Simulation summary

Formula & System & Functional & Remark & Shortest bond from adsorbate F to surface In [Å] & Shortest bond from adsorbate W to surface O [Å] & Shortest H···F hydrogen-bond distance (surface O-H donor) [Å] & Largest Δr(W–F) upon adsorption [Å] \\
\hline
WF$_{6}$ on the hydroxylated (111) surface of cubic bixbyite In$_{2}$O$_{3}$, 3.4 bridging OH nm⁻² & molecularly adsorbed at 0.56 per nm² & r2SCAN+rVV10 & at best metastable, as a reacted form is lower in r2SCAN+rVV10; a bond of the surface opens & 2.19 & 1.83 & 1.96 & 0.218 \\